Simulation summary

When La₃SbN (No. 63) is calculated with DFT-r2SCAN, the magnetization M is 0.00 μB/atom.
We ran DFT-r2SCAN on MgCr₅S₈ (No. 119) and found that its volume is 18.4 Å³ per atom.
When ordered Zr₀.₅Ti₀.₅Si₂B₄H₁₆F₈ (No. 21) is calculated with DFT-HSE06, the computed E_gap is 5.50 eV.
When Ni₂Cu₇Be₈Pb (No. 129) is calculated with DFT-PBEsol, the E_f is -0.16 eV per atom.
When Hf₂SbN (No. 194) is calculated with DFT-r2SCAN, the bulk modulus B0 is 163 GPa.
When BaSrIrTaO6 (F-43m) is calculated with DFT-r2SCAN, the computed smallest direct band-gap energy Eg,dir is 2.03 eV.
We ran DFT-r2SCAN on Ba₂Ir₉Al₉ (No. 129) and found that its E_f is -0.91 eV per atom.
We ran r²SCAN+U on MgFeO₂ (No. 14) and found that its volume is 9.8 Å³ per atom.